An In atom (neighbours O at 2.03, 2.11, 2.13, 2.18 and 2.19 Å; nearest metal Ga at 3.18 Å; 2.44 Å from the defect) at an O vacancy (charge +2; the missing O was bonded to 2 In and 2 Ga; nearest metals Ga at 2.3 Å, In at 2.4 Å, Ga at 2.4 Å, In at 2.4 Å and Ga at 3.3 Å) in amorphous indium-gallium oxide (1:2 In:Ga) was studied in LAK on r2SCAN geometries (remark: such values missed their lab check, which had only other elements; a learned potential made the glass), where its ¹¹⁵In quadrupolar coupling constant C_Q equals 286 MHz and its asymmetry parameter η of the electric field gradient tensor equals 0.79.

Within HSE06 hybrid DFT, Fe on Ga's site next to In on Ga's site in wurtzite GaN (space group P63mc) (charge 0, spin 5/2, about Cs symmetry, nucleus: Ga with 4 N at 1.94 to 1.95 Å, 3.15 Å from the atom with the most spin, mean of 2 alike) (remark: the isotropic part lacks core polarization) is found to have a ⁶⁹Ga isotropic hyperfine coupling of 6.36 MHz and a dipolar hyperfine coupling T(⁶⁹Ga) (A∥ = A<sub>iso</sub> + 2T) of 0.95 MHz.

the reactant complex of the gas-phase reaction Ru(C2H5)Cp(CO)2 + Si(CH3)(OSiH3)3 → Ru(C2H5)(CH3)(CO)2 + Si(OSiH3)3(cyclo[CHCHCHCHCH]) (singlet; second reactant: a molecular model of a methyl; surface modeled: a low-k organosilicate) was studied in ωB97X-D3(BJ), where its ΔS with respect to the free reactants at 298 K and 1 bar equals -180.6 J/(mol K) and its sum of Hirshfeld charges on the atoms of the first reactant equals 0.03 e.

O interstitial in low-density amorphous InGaZnO<sub>4</sub> (4.75 g/cm³) (E<sub>F</sub> − E<sub>CBM</sub> = 0, Δμ = 0 with respect to ½O<sub>2</sub>) was studied in HSE06 hybrid DFT (remark: a learned potential made the glass; not checked against measurements, and a related check on crystals missed), where its σ of the defect formation energy E^f over all sampled sites for q = -2 equals 0.36 eV.

diffusion of the Al vacancy along the coincidence interface of Al-terminated θ-CuAl2(001) with Ta-terminated WC-type TaN(0001) (matched at 3:15 surface cells, rotated by 15°, TaN strained by 0.1% and -3.7%) was studied in r2SCAN meta-GGA (remark: this method missed its lab check; an idealized interface), where its activation energy for migration along [010] equals 1.07 eV, its activation energy for migration along [-100] equals 1.07 eV, its lowest-direction migration energy relative to bulk equals 0.52 eV and its migration barrier in the easiest direction minus the bulk's, plus the segregation energy equals -0.44 eV.

An In atom (bonded to 6 O; 2.59 Å from the defect) at interstitial H (charge -1; as a hydroxyl; nearest metals In at 2.6 Å, In at 2.6 Å, In at 3.0 Å, In at 3.0 Å and Ga at 3.2 Å) in amorphous In-Ga oxide (In:Ga = 3:1) was studied in r2SCAN meta-GGA (remark: such values missed their lab check, which had only other elements; a learned potential made the glass; it may ionize in a larger cell; metals trap two of the electrons, and in HSE06 such forms are almost never as stable as charge +1; includes a lasting rearrangement of the glass), where its ¹¹⁵In quadrupolar coupling constant C_Q equals 189 MHz and its asymmetry parameter η of the electric field gradient tensor equals 0.82.

Within ωB97M-V/SMD//B3LYP-D4, the Ge-Ge bond rupture of GeH-Ge under attack by OH⁻ in aqueous solution, at a corner of a ten-atom cage of germanium with H caps, as on a (111) face (cluster model) (microsolvated by 3 additional H2O, c(etchant) = 1 mol/L, direct path without an adduct) (remark: this method missed its lab check; the change with temperature is unreliable; ωB97M-V's barriers for Ge and SiGe are far above those from measured etch rates) is found to have a Gibbs energy of activation at 80 °C taken as the largest increase from the reactants or any preceding minimum of 137.3 kJ/mol and a common logarithm of the transition-state theory (TST) rate per bond per second in 1 molar etchant at 80 °C of -7.4.

Within PBEsol ΔSCF on r2SCAN+rVV10 geometries, a surface Zn atom (bonded to 5 O; 1.2 Å below the adsorbate-free surface's top heavy atom; one of 2 alike) beside the adsorbed product of the step O-H* + O-InMe2* → (O)2InMe* + CH4 (earlier: InMe3 binds at O-H and loses Me as CH4) on hydroxyl-covered wurtzite-type ZnO(0001) bearing 5.6 bridge-bonded OH groups per square nanometer (surface coverage 0.92 nm⁻²) (remark: its lab check passed, but had no case like this; the slab has an unscreened polarization field; the slab's own field lowers the top's lines by roughly 0.2 eV against the substrate's; the product may have lower forms) is found to have a Zn 2p3/2 CLS relative to the substrate component of -0.19 eV.

the reaction Si2H6* → SiH3SiH2* + H* on Ru/Si-terminated CsCl-type RuSi(110) precovered with 3.1 PF3 per nm² (0.97 nm² cell) was studied in harmonic transition-state theory on rev-vdW-DF2 (remark: this method missed its lab check on clean surfaces' barriers; an adsorbate has partly split; it may split as it lands), where its log10 k<sub>f</sub>(200 °C) in s⁻¹ equals 4.9, its log10 k<sub>f</sub>(300 °C) in s⁻¹ equals 6.3 and its log10 k<sub>f</sub>(400 °C) in s⁻¹ equals 7.3.

the H interstitial near the SiO<sub>2</sub>/4H-SiC(11-20) interface (6.8 Å deep in the 4H-SiC at interface 1, +1 charge state bonded to 1 C + 1 Si, -1 charge state bonded to 4 Si) was studied in r2SCAN meta-GGA (remark: one site in one model; a metastable level in HSE06; its depth differs with its charge; the same calculation in HSE06 missed its lab check), where its defect level (0/-1) above E<sub>V</sub> of 4H-SiC equals 0.85 eV.

Within DD-PBE0, the Cl_O defect in amorphous Ga<sub>2</sub>O<sub>3</sub> (O site, d(Ga–O) = 1.79, 1.86, 1.98 Å in the defect-free cell) (remark: a learned potential made the glass; not checked against measurements; one site in one model) is found to have a V_O filling energy per ½Cl<sub>2</sub> (charge 0 vacant, +1 occupied, ε<sub>F</sub> at the CBM, negative if energy is released) of 0.27 eV.

Within LAK ΔSCF on r2SCAN geometries, the O atom (of those within 4 Å) whose 1s level changes most at an O vacancy (charge +2) in amorphous In-Ga-Zn oxide (In:Ga:Zn = 5:1:3) (remark: not checked against measurements; a learned potential made the glass; without the cell's charged background, about 0.2 eV higher per unit of positive charge; some sites aren't minima in HSE06; some sites include a lasting rearrangement of the glass) is found to have an O 1s ⟨ΔE<sub>b</sub>⟩ over 27 sites (zero at the mean O binding energy of the film without defects) of 0.21 eV, a minimum ΔE<sub>B</sub>(O 1s) over 27 sites, referenced to the mean for O in the defect-free film of -0.76 eV, a ΔBE(O 1s) relative to the O mean in the defect-free film (max of 27 sites) of 1.07 eV, an O 1s core-level shift (CLS) from the mean O 1s binding energy of the defect-free film, averaged over the 6 sites with 2 In and 2 Zn nearest neighbours of 0.43 eV and an O 1s core-level shift (CLS) from the mean O 1s binding energy of the defect-free film, averaged over the 5 sites with 3 In and 1 Zn nearest neighbours of 0.39 eV.

The nearest metal to an H on metal at an O vacancy holding two H (charge +2) in amorphous In-Ga-Zn oxide (In:Ga:Zn = 3:2:1) was studied in LAK ΔSCF on r2SCAN geometries (remark: not checked against measurements; a learned potential made the glass), where its 1σ scatter in ΔE<sub>B</sub>(Ga 2p) over 4 sites where the atom is Ga equals 0.12 eV.

3C-SiC:O (F-43m, [O] = 3.0×10²¹ cm⁻³, 6.25% of Si sites) (periodic neutral dopants on C<sub>2v</sub> sites, pristine r2SCAN cell, no SOC) was studied in r2SCAN meta-GGA (remark: not checked against measurements), where its shift on doping of the fourth-lowest level into which the valence band edge splits (majority spin) equals 0.373 eV and its spectral weight of the fourth-lowest level into which the valence band edge splits (majority spin) equals 15 %.

An O atom (neighbours Zn at 2.04 Å (which has 5 O), Zn at 2.06 Å (4 O), In at 2.08 Å (4 O), In at 2.33 Å (6 O); 2.31 Å from the defect) at an O vacancy with one H 4.3 Å away (charge 0; as H on metal; the missing O was bonded to 2 In and 2 Zn; the metals nearest to the vacant site are Zn at 1.9 Å, In at 2.1 Å, Zn at 2.2 Å, Zn at 2.6 Å and Zn at 3.2 Å) in amorphous 1:1:2 indium-gallium-zinc oxide was studied in HSE06 on r2SCAN geometries (remark: a learned potential made the glass; it may ionize in a larger cell; this form is never the stable one in HSE06), where its s-orbital spin population in the atom's PAW sphere equals 0.005 electrons and its atomic p spin population (PAW sphere) equals 0.049 electrons.

P trapped at a vacancy of Al in Ni2Al3 (space group P-3m1) (the lowest of the inequivalent Al sites, P next to 5 Ni and 6 Al, including the vacancy's formation, P taken from P2 gas, removed Al referred to the pure element) was studied in RPBE on rescaled r2SCAN geometries (remark: not checked against measurements), where its heat of solution without zero-point correction equals -0.11 eV and its energy of dissolution (r2SCAN ZPVE included) equals -0.09 eV.

Within rev-vdW-DF2, the reaction Rh(C2H4)2(Cp)* → Rh(cyclo[CCHCHCHCH])(C2H4)2* + H* on Rh(211) precovered with 1.7 (Cp) per nm² (1.78 nm² cell) (remark: this method missed its lab check on clean surfaces' barriers; the layer rearranges into a higher form than its reference, and a lower one may exist; the search may have missed a lower arrangement of the layer) is found to have a TS energy vs. gas-phase reactant of -1.88 eV.

An O atom (neighbours Zn at 1.95 Å (which has 4 O), Zn at 1.98 Å (4 O), Zn at 1.98 Å (4 O), Zn at 2.04 Å (4 O)) in amorphous 2:1:3 indium-gallium-zinc oxide (pristine, quenched model 4, 1 eV broadening, energies calibrated against the measured ZnO peak) was studied in r2SCAN with a full core hole (remark: not checked against measurements; a learned potential made the glass), where its O K-edge absorption cross section at the 1st of 3 peaks equals 0.76 Mb, its absolute height of the 2nd of 3 peaks in the oxygen K-edge absorption spectrum equals 1.14 Mb and its O K-edge XANES intensity at the top of peak 3 of 3 (as a cross section) equals 0.41 Mb.

Aluminum-site technetium in wurtzite aluminium nitride (charge -2, spin 2, about Cs symmetry, nucleus: Al with 4 N at 1.87 to 1.90 Å, 5.09 Å from the atom with the most spin, mean of 2 alike) was studied in PBEsol on HSE06 geometries, where its N↑ − N↓ in the atom's Voronoi cell equals 0.007 electrons.

Within HSE06 ΔSCF on r2SCAN+rVV10 geometries, an F atom (bonded to Cl, and to Ti of the surface; one of 2 alike) of intact adsorbed ClF3 on bare anatase-phase TiO<sub>2</sub> (101) substrate (surface coverage 0.86 nm⁻²) (remark: not checked against measurements; at best metastable, as a reacted form is lower; less sure, as electrons probably drifted into a level that the hole pulls down) is found to have a F 1s CLS relative to the F atom bonded to Cl in gas-phase ClF<sub>3</sub>, d(F–Cl) 1.71 Å of -1.69 eV.

Within DFT (PBEsol), Pca2₁ Hf<sub>0.5</sub>Zr<sub>0.5</sub>O<sub>2</sub> with 6.25% Lu on cation sites, compensated by vacancies on 1.56% of O sites ((001) layer under equibiaxial strain of 0%, one Hf<sub>15</sub>Zr<sub>15</sub>Lu<sub>2</sub>O<sub>63</sub> special quasi-random cell, domain-wall-free polarization reversal through the tetragonal phase) (remark: the same calculation in r2SCAN+rVV10 missed its lab check; real films switch at far lower fields) is found to have a homogeneous-switching coercive field from the path's steepest slope, forward of 11.1 MV/cm and an intrinsic E<sub>c</sub> from the steepest slope of the path (backward) of 9.1 MV/cm.

Aluminum-site silver in B3 aluminium phosphide was studied in DD-RSH-CAM, where its spectral width of the emission at T = 300 K (e⁻ capture, initial q = 0) equals 0.25 eV.

Within rev-vdW-DF2//r2SCAN+rVV10, a neutral Al atom on C's site in H-terminated diamond(111) (surface supercell of 0.88 nm²) (remark: r2SCAN+rVV10 missed its lab check) is found to have a surface segregation energy relative to the eighth atomic layer (negative when favoured) of -3.29 eV, an energy of the substituent in layer 2 relative to layer 8 (negative if favourable) of -1.51 eV, an E<sub>seg</sub>(8→3) (negative = favourable) of -0.94 eV, a segregation energy from the eighth atomic layer to the fourth atomic layer (negative if favourable) of -0.10 eV and a surface segregation energy from layer 8 with the site's H removed to ½ H<sub>2</sub> in the gas phase (negative if favorable) of -1.42 eV.

Within r2SCAN meta-GGA, an O atom (bonded to 3 In and 1 Ga at 2.00 to 2.37 Å) in amorphous 2:1:2 indium-gallium-zinc oxide (quenched, defect-free, sample ID 7) (remark: such values missed their lab check; a learned potential made the glass) is found to have a ¹⁷O C_Q of 4.16 MHz and an asymmetry parameter η of the electric field gradient tensor of 0.19.